Calculated properties

| Formula | Symmetry | System | Functional | Remark | Result |
|---|---|---|---|---|---|
| Nb2TaMo3 | P4mm | - | PET-OMat-S (machine-learned potential) | without LO-TO splitting | highest phonon wavenumber at q = 0 (without LO–TO splitting) 247 cm⁻¹ |
| cubic RuRh7 | Fm-3m | on the lattice of RuPt7 | LDA (VWN) | doubtful | density of electronic states g(E) within roughly 0.2 eV on either side of the Fermi level 1.530 states/eV per atom |
| monoclinic PoTeSe4 | P2/m | +1.8% shear strain between [100] and [010] | B3PW91 | - | calculated direct gap Eg,dir 0.992 eV |
| ZrMo2SiC4 | P3m1 | +0.5% biaxial strain in the (10-10) plane | DFT (r2SCAN) | without LO-TO splitting | highest phonon wavenumber at q = 0 (without LO–TO splitting) 757 cm⁻¹ |